1. low-density a-InGaZnO4 (ρ = 5.24 g/cm³), In atom (with a share of the trapped electrons; neighbours O at 2.13, 2.14 and 2.29 Å; nearest metal In at 2.92 Å; 2.65 Å from the defect) at interstitial H (charge -1; as a hydroxyl; nearest metals Zn at 2.4 Å, Ga at 2.6 Å, In at 2.6 Å, In at 2.7 Å and Ga at 2.9 Å): LAK on r²SCAN geometries (remark: such values missed their lab check, which had only other elements; a learned potential made the glass; metals trap two of the electrons, and in HSE06 such forms are almost never as stable as charge +1) nuclear quadrupole interaction constant C_Q(¹¹⁵In) 473 MHz, asymmetry parameter η of the electric field gradient tensor 0.47